Simulation summary

DFT (r2SCAN) predicts that orthorhombic YPd2Zn10 (space group No. 69) has a mean Bader charge (Y) of 1.70 e, a mean Bader charge (Pd) of -0.72 e and a mean Bader charge (Zn) of -0.03 e.

DFT (r2SCAN) predicts that orthorhombic KLaZnS3 (space group No. 62) has a mean Bader charge (K) of 0.82 e, a mean Bader charge (La) of 1.94 e, a mean Bader charge (Zn) of 0.89 e and a mean Bader charge (S) of -1.22 e.

r2SCAN+rVV10 gives CaCl2-type CaBr2 a mean Bader charge (Ca) of 1.58 e and a mean Bader charge (Br) of -0.79 e.

r2SCAN+rVV10 gives tetragonal Cu2MgSiTe4 (space group No. 121) a mean Bader charge (Cu) of 0.21 e, a mean Bader charge (Mg) of 1.59 e, a mean Bader charge (Si) of 0.82 e and a mean Bader charge (Te) of -0.70 e.

DFT (r2SCAN) predicts that tetragonal LaRuPtGe2 (space group No. 129) has a mean Bader charge (La) of 1.64 e, a mean Bader charge (Ru) of -0.61 e, a mean Bader charge (Pt) of -1.29 e and a mean Bader charge (Ge) of 0.13 e.

DFT (r2SCAN) predicts that Mg3Rh4Ga (space group R-3m) has a mean Bader charge (Mg) of 1.59 e, a mean Bader charge (Rh) of -1.31 e and a mean Bader charge (Ga) of 0.46 e.

DFT (r2SCAN) predicts that tetragonal Y2Cu7Al (space group No. 115) has a mean Bader charge (Y) of 1.74 e, a mean Bader charge (Cu) of -0.68 e and a mean Bader charge (Al) of 1.27 e.

r2SCAN+U gives monoclinic TlNi3O6 (space group No. 12) a mean Bader charge (Tl) of 1.63 e, a mean Bader charge (Ni) of 1.45 e and a mean Bader charge (O) of -1.00 e.

DFT (r2SCAN) predicts that tetragonal Zr5Ni4Al (space group No. 83) has a mean Bader charge (Zr) of 1.30 e, a mean Bader charge (Ni) of -1.57 e and a mean Bader charge (Al) of -0.20 e.

DFT (r2SCAN) gives orthorhombic Ba6Ag5Ga (space group No. 71) a mean Bader charge (Ba) of 1.13 e, a mean Bader charge (Ag) of -1.08 e and a mean Bader charge (Ga) of -1.37 e.

DFT (r2SCAN) gives orthorhombic LaSc4S6 (space group No. 63) a mean Bader charge (La) of 1.86 e, a mean Bader charge (Sc) of 1.71 e and a mean Bader charge (S) of -1.45 e.

DFT (r2SCAN) gives orthorhombic Ag7Zn5In (space group No. 44) a mean Bader charge (Ag) of -0.18 e, a mean Bader charge (Zn) of 0.18 e and a mean Bader charge (In) of 0.37 e.

DFT (r2SCAN) predicts that orthorhombic Sc6Rh5Al (space group No. 71) has a mean Bader charge (Sc) of 1.55 e, a mean Bader charge (Rh) of -1.74 e and a mean Bader charge (Al) of -0.58 e.

DFT (r2SCAN) gives CsLuP2O7 (space group P21/c) a mean Bader charge (Cs) of 0.91 e, a mean Bader charge (Lu) of 2.33 e, a mean Bader charge (P) of 3.88 e and a mean Bader charge (O) of -1.57 e.

r2SCAN+U gives orthorhombic SrCa3Mn3TiO12 (space group No. 38) a mean Bader charge (Sr) of 1.62 e, a mean Bader charge (Ca) of 1.64 e, a mean Bader charge (Mn) of 2.04 e, a mean Bader charge (Ti) of 2.37 e and a mean Bader charge (O) of -1.25 e.

r2SCAN+U predicts that CsZn2PuBr8 (space group R-3) has a mean Bader charge (Cs) of 0.89 e, a mean Bader charge (Zn) of 1.03 e, a mean Bader charge (Pu) of 1.98 e and a mean Bader charge (Br) of -0.62 e.